First-principles data

| formula | system | functional | remark | segregation energy from the tenth atomic layer to the eighth atomic layer (negative if favourable) [eV] |
|---|---|---|---|---|
| H-covered InP(001)-2×2 | neutral Si atom on In's site, one H per dimer, 1.39 nm² cell | HSE06-D3(BJ)//r2SCAN+rVV10 | r2SCAN+rVV10 missed its lab check; its electronic state is in doubt | -0.12 |